Simulation summary

According to r²SCAN+SOC, a neutral vacancy on the N sublattice (site 7 of 8) in Nb₅Ta₂HfN₈ in P1 (32-atom supercell) has a density of states within about 0.4 eV of the Fermi energy of 0.361 states/eV per atom. At the HISS level, Na at the Ca position in Al₂LaCaSi₂ in P3̄m1 (substituted fraction x = 1/4) shows a density of states within about 0.4 eV of the Fermi energy of 0.334 states/eV per atom. According to MACE-MPA-0 (machine-learned potential), BiPS in Pnma (remark: doubtful: it relaxed to a cell whose proportions differ from the given one's by over 8%) has a formation energy from the elements of -0.12 eV atom⁻¹. According to DFT-r2SCAN, a (100)-oriented surface of GaCuZr in Pnma (film 6.5 angstroms in thickness) has a density of states within about 0.2 eV of the Fermi energy of 0.915 states/eV per atom. At the DFT (LDA) level, Ag substituting for Cu in Cu2In2S3Te in C2 (1 in 8) (remark: doubtful: it includes the strain energy of another functional's geometry) shows an energy of substitution of 0.29 eV. According to BEEF-vdW, a neutral vacancy on the Bi sublattice (site 1 of 3) in Bi₄AgRhLa₂ in P4̄m2 (32-atom supercell) has a density of states within about 0.4 eV of the Fermi energy of 0.670 states/eV per atom. According to DFT-r2SCAN, a (100)-oriented surface of SnGa₂ZnSr in Imm2 (film 8.9 angstroms in thickness) has a surface energy σ of 0.63 J m⁻². According to DFT-r2SCAN, a neutral vacancy on the Ba sublattice in TiSrBaSe₄ in P2₁/m (28-atom simulation cell, with respect to the elemental phases) has a formation enthalpy of 7.40 eV. According to AM05, a (010)-oriented surface of ZnTi₂Ge₃ in Amm2 (film 5.5 angstroms in thickness) (remark: doubtful: the cells may differ in a second way, such as a distortion that only some of them made, so their differences needn't come from the stated change) has a WF of 4.07 eV. At the WC level, NaAlH4 in I41/a shows a calculated E_g (direct) of 4.677 eV. According to DFT-HSE06, Al₃CuNiCo in P4mm has a calculated band gap of 0.00 eV. According to TM, a (010)-oriented surface of strontium arsenide in Immm (film 6.0 angstroms in thickness) has an ionisation energy of 2.96 eV. At the DFT (LDA) level, a (110)-oriented surface of CuMo in P4/mmm (film 7.2 angstroms in thickness) shows a WF of 4.72 eV. At the DFT-HSE06 level, ordered Cd₀.₂Zn₀.₈Se₀.₄Te₀.₆ in Cm shows a cell volume per atom of 27.7 Å³ per atom. According to DFT-r2SCAN, a (010)-oriented surface of ordered InAs₀.₄Sb₀.₆ in Cm (film 4.5 angstroms in thickness) has a surface energy σ of 0.39 J m⁻². At the r²SCAN+rVV10 level, Co at the Ca position in V₂CaO₅ in P2₁/m (substituted fraction x = 1/4) shows a calculated largest energy gap near the Fermi level of 0.678 eV and a calculated occupied-unoccupied gap of 0.678 eV. At the MACE-MPA-0 (machine-learned potential) level, Cu₈Pt₂Rh in C2/m (remark: without LO-TO splitting) shows a highest-frequency Γ mode without LO–TO splitting of 213 cm-1. According to r²SCAN+rVV10, a neutral vacancy on the S sublattice in ordered ScTe₀.₅S₀.₅ in P6₃/mmc (32-atom simulation cell, with respect to the elemental phases) has a formation enthalpy of 5.42 eV. According to SevenNet-l3i5 (machine-learned potential), InZn₆SrBa in P3m1 (remark: doubtful: the cell and its end members may not have kept one structure) has a ΔH_mix relative to Sr₂Zn₆In (P3̄m1) and Ba₂Zn₆In (P3̄m1) of 4.467 meV/atom. At the DFT-r2SCAN level, a neutral Na-on-Ag antisite defect (site 2 of 2) in Ag₂NaSbBr₆ in R3 (30-atom supercell) shows an average outward breathing displacement of the defect's nearest neighbours of 0.058 Å and a largest displacement of a host atom of 0.085 Å. According to DFT-r2SCAN, LaOsGe3 in I4mm has a cell parameter a of 4.452 Å and a unit-cell edge length c of 10.18 Å. At the optB88-vdW level, a (100)-oriented surface of Ru₆Mo in C2/m (film 8.4 angstroms in thickness) shows a density of states within about 0.2 eV of the Fermi energy of 1.123 states/eV per atom. According to SOGGA, Au substituting for Ni in ZrNi4In in F-43m (1 in 16) has a density of states within about 0.4 eV of the Fermi energy of 0.829 states/eV per atom. At the TM level, a neutral vacancy on the Rh sublattice in AgPd₂RhMg₄ in R3̄m (32-atom supercell) shows a density of states within about 0.4 eV of the Fermi energy of 0.402 states/eV per atom. At the DFT-PBEsol level, Zn at the Pt position in filled skutterudite Pt₄ThGe₁₂ (substituted fraction x = 1/8) shows a density of states within about 0.4 eV of the Fermi energy of 0.390 states/eV per atom. According to DFT-r2SCAN, a neutral vacancy on the O sublattice (site 2 of 3) in ordered Ba₀.₅Sr₀.₅Al₂O₄ in Imm2 (28-atom supercell) has a calculated largest energy gap near the Fermi level of 3.393 eV and a calculated occupied-unoccupied gap of 3.393 eV. According to DFT (LDA), Si substituting for As in a sheet of GeAsSe (1 in 12) (remark: doubtful) has a total magnetic moment per cell of 0.008 μ_B and a maximum site-projected spin moment of 0.001 μ_B. At the r²SCAN+rVV10 level, a (110)-oriented surface of NiPdPtMo in P4mm (film 7.7 angstroms in thickness) shows a calculated band gap of 0.00 eV. At the DFT-r2SCAN level, a (110) film of Sc2PtSn (about 9 Å thick (on the ordered crystal's own axes), with Zr for the outermost Sc) shows a density of states within about 0.2 eV of the Fermi energy of 0.823 states/eV per atom. According to DFT-HSE06, a neutral vacancy on the Zr sublattice in AlZrSr₂O₆ in Fm3̄m (40-atom simulation cell, with respect to the elemental phases) (remark: doubtful: it includes the strain energy of another functional's geometry) has a formation enthalpy of 20.27 eV. According to BEEF-vdW, a (100)-oriented surface of Ni₆Fe₅Cr in C2/m (film 18.2 angstroms in thickness) (remark: doubtful) has a net magnetic moment μ of 1.11 μB/atom. According to WC, a (010)-oriented surface of Sn₂Zn₂La₃ in Immm (film 9.0 angstroms in thickness) has a density of states within about 0.2 eV of the Fermi energy of 1.044 states/eV per atom.